At the a search for other structures (r²SCAN, from learned potentials' guesses) level, Lu2Sn4O7 (P21) shows a ΔE from this crystal to the lowest-energy alternative found by structure search of -6 meV/atom.
According to a search for other structures (r²SCAN, from learned potentials' guesses), BaCdPbP2 (R-3m) has a ΔE from this crystal to the lowest-energy alternative found by structure search of 57 meV/atom.
At the a search for other structures (r²SCAN, from learned potentials' guesses) level, TiRe4N3 (P-6m2) shows a ΔE from this crystal to the lowest-energy alternative found by structure search of 57 meV/atom.
At the a search for other structures (r²SCAN, from learned potentials' guesses) level, CrRh3O6 (R3) shows a ΔE from this crystal to the lowest-energy alternative found by structure search of 2 meV/atom.
According to a search for other structures (r²SCAN+rVV10, from learned potentials' guesses), ZnIr2Te4 (Fd-3m) has a ΔE from this crystal to the lowest-energy alternative found by structure search of 58 meV/atom.
At the a search for other structures (r²SCAN, from learned potentials' guesses) level, Pb2Lu2O5 (P-4m2) shows a ΔE from this crystal to the lowest-energy alternative found by structure search of -76 meV/atom.
At the a search for other structures (r²SCAN, from learned potentials' guesses) level, BeTiBO4 (Pnma) shows a ΔE from this crystal to the lowest-energy alternative found by structure search of -103 meV/atom.